Calculated properties

formula & symmetry & case & functional & remark & surface energy [J/m²] \\
\hline
(11-20)-oriented GeSb$_{2}$Se$_{2}$Te$_{2}$ surface & R-3m & slab thickness = 8.5 Å & DFT (PBE) & doubtful: it includes the strain energy of another functional's geometry & 0.29 \\